Simulation summary

breakup of a C6 chain into 2 CCC units (all species adsorbed) on the (101̄5) face of ruthenium, chain-C6: a chain of bare carbon atoms
functional: RPBE//rev-vdW-DF2
remark: not checked against measurements
reaction energy for separately adsorbed reactants and products: -0.07 eV